Calculated properties

| compound | system | functional | remark | result |
|---|---|---|---|---|
| compacted amorphous SiO2 | one Xe atom, passing through a ring of 8 Si and 8 O at one periodic cell's bottleneck, centred 1.69 Å from the nearest atom of the undisturbed structure, closest contact 2.70 Å between Xe of the gas and O of the glass | transition-state theory on r²SCAN+rVV10 | not checked against measurements; the glass is a bond-switching model; uncertain by an order of magnitude or more; a real film may be far more permeable | log10 permeability coefficient (mol m⁻¹ s⁻¹ Pa⁻¹) for that cell at 25 °C, dilute gas -84.2; log10 permeability coefficient (mol m⁻¹ s⁻¹ Pa⁻¹) for that cell at 200 °C, dilute gas -58.5; log10 permeability coefficient (mol m⁻¹ s⁻¹ Pa⁻¹) for that cell at 400 °C, dilute gas -45.5; log10 permeability coefficient (mol m⁻¹ s⁻¹ Pa⁻¹) for that cell at 900 °C, dilute gas -32.3 |
| vapor-phase oxidative addition (OA) step RhCl(PF3) + SiH2Cl2 → Rh(SiH2Cl)Cl2(PF3) | - | ωB97M-V//ωB97X-D3(BJ) | this method missed its lab check on activation energies | singlet TS enthalpy at 298 K with respect to the isolated reactants (step 2 of 2) -75.1 kJ/mol |
| cleavage of hydrogen from surface-bound CHOH, with COH and H both staying adsorbed, on Al3Ti(110) terminated by aluminum | - | harmonic transition-state theory on r²SCAN+rVV10//rev-vdW-DF2 | the same calculation in rev-vdW-DF2 missed its lab check on barriers | log10(kf/s⁻¹) at 200 °C 8.2; log10(kf/s⁻¹) at 300 °C 9.1; log10(kf/s⁻¹) at 400 °C 9.7; log10 of the reverse rate constant in s⁻¹ at 300 °C, per site at unit coverages 10.3 |
| amorphous ternary oxide containing indium and zinc in a mole ratio of 1 to 1 | O atom (bonded to 3 In; to 2 In and 1 Zn without the defect; 1.68 Å from the defect) at an O vacancy (charge +2; the missing O was bonded to 4 In; nearest metals In at 2.1 Å, In at 2.3 Å, In at 2.3 Å, In at 2.6 Å and Zn at 3.0 Å) | r2SCAN | not checked against measurements; a learned potential made the glass; without the cell's charged background, about 0.2 eV higher per unit of positive charge; with the core hole its sign may differ | initial-state contribution to the O 1s binding energy shift from the average over O atoms in the defect-free film -0.13 eV; initial-state ΔBE(O 1s) vs. the same atom without the defect 0.41 eV |